Calculated properties

With SOGGA11, we obtain for a neutral Rh-site vacancy in TiRh2Sn (No. 139) (vs. pure elements, 32 atoms/cell) (remark: doubtful: it includes the strain energy of another functional's geometry) an E_form of 1.1 eV. With LDA, we obtain for a neutral Cd-site vacancy (next to 1 S and 3 Se) in Cd2ZnS2Se (No. 156) (vs. pure elements, 24 atoms/cell) (remark: doubtful: it includes the strain energy of another functional's geometry) an E_form of 3.2 eV. Calculations on a neutral As-site vacancy in CaCuAs (No. 187) (vs. pure elements, 24 atoms/cell) with MACE-MPA-0 (machine-learned potential) yield an E_form of 3.4 eV. With r²SCAN, we obtain for a neutral K self-interstitial in KAs4O6Br (No. 191) (vs. pure elements, 36 atoms/cell) an E_form of 1.3 eV. Calculations on a neutral Pt-site vacancy (site 1 of 5) in Pt12AuSb3 (No. 123) (vs. pure elements, 32 atoms/cell) with OFR2 (remark: doubtful: it includes the strain energy of another functional's geometry) yield an E_form of 0.9 eV. With LDA, we obtain for a neutral Pt interstitial in Pt2B (Fddd) (24-atom cell, B-rich) (remark: doubtful: it includes the strain energy of another functional's geometry) an E_form of 2.6 eV. With PET-OMat-S (machine-learned potential), we obtain for a neutral Hf-site vacancy in HfPtGe (No. 157) (vs. pure elements, 27 atoms/cell) an E_form of 1.8 eV. With r²SCAN, we obtain for a neutral Ta-site vacancy (site 1 of 2) in YScTa2O8 (No. 3) (vs. pure elements, 24 atoms/cell) an E_form of 18.4 eV. With HSE06, we obtain for a neutral Ga-on-Mo antisite in MoGa3 (P42/mnm) (32-atom cell, Ga-rich) (remark: doubtful: it includes the strain energy of another functional's geometry) an E_form of 1.3 eV. With HSE06, we obtain for a neutral Ca-site vacancy in CaMg2La (No. 225) (vs. pure elements, 32 atoms/cell) (remark: doubtful: it includes the strain energy of another functional's geometry) an E_form of 1.9 eV. With HSE06, we obtain for a neutral Pt-on-Ru antisite (next to 5 Pt and 7 Ru) in Ru5Pt3 (No. 35) (32-atom host supercell, Ru-rich regime) (remark: doubtful: it includes the strain energy of another functional's geometry) an E_form of -0.5 eV. Calculations on a neutral S vacancy (site 2 of 3) in Pt2S3Se (Pm) (24-atom cell, from the pure elements) with HSE06+D3(BJ) (remark: doubtful: it includes the strain energy of another functional's geometry) yield an E_form of 2.7 eV. Calculations on a neutral Sn self-interstitial in PdAg5Sn2 (No. 156) (vs. pure elements, 32 atoms/cell) with PET-OMAD-S (machine-learned potential) (remark: doubtful: the cell, or its vacuum, may be too small for this result) yield an E_form of 1.6 eV. With r2SCAN+SOC, we obtain for a neutral P-on-Ga antisite (site 3 of 5) in Ga5AlPSb5 (P1) (24-atom cell, from the pure elements) an E_form of 2.1 eV. Calculations on a neutral Ga-site vacancy (site 3 of 6) in Ga8N7P (No. 8) (vs. pure elements, 32 atoms/cell) with r²SCAN yield an E_form of 4.0 eV. With HSE06, we obtain for a neutral Zr vacancy in YSc2ZrSb2 (I4mm) (30-atom cell, from the pure elements) (remark: doubtful: it includes the strain energy of another functional's geometry) an E_form of 1.8 eV. With PBEsol, we obtain for a neutral Ta-site vacancy in KLi6TaO6 (No. 166) (vs. pure elements, 56 atoms/cell) an E_form of 18.2 eV. Calculations on a neutral C self-interstitial in Hf3NbAl2C2 (No. 156) (vs. pure elements, 32 atoms/cell) with MS2 (remark: doubtful: it includes the strain energy of another functional's geometry) yield an E_form of 1.2 eV. With PBEsol, we obtain for a neutral Ag-on-Pd antisite (6-fold site) in AgPd2AuO4 (P2/m) (24-atom cell, from the pure elements) an E_form of 1.4 eV. With TM, we obtain for a neutral Ta-on-Mo antisite in Ta3Mo (I4/mmm) (32-atom cell, Mo-rich) (remark: doubtful: it includes the strain energy of another functional's geometry) an E_form of 0.4 eV. With r²SCAN, we obtain for a neutral Ag-on-Ga antisite (site 2 of 3) in Mg2AgGa8 (No. 123) (vs. pure elements, 33 atoms/cell) an E_form of -0.1 eV. Calculations on a neutral Zn-on-Pt antisite in RhPt2Zn (No. 65) (vs. pure elements, 32 atoms/cell) with MACE-MPA-0 (machine-learned potential) yield an E_form of -0.2 eV. Calculations on a neutral Sn-on-Ca antisite in Ca2CoSn8 (No. 123) (vs. pure elements, 33 atoms/cell) with AM05 (remark: doubtful: it includes the strain energy of another functional's geometry) yield an E_form of 2.0 eV. With PBEsol, we obtain for a neutral Mn-site vacancy in Mn2PtNi5 (No. 55) (vs. pure elements, 32 atoms/cell) an E_form of 2.2 eV.